Simulation summary

## HfO8Ti2Zr (space group #44)
DFT-LDA results
remark: doubtful: it includes the strain energy of another functional's geometry
energy of mixing from HfTiO4 and ZrTiO4 in the I41md structure: 0.133 meV/atom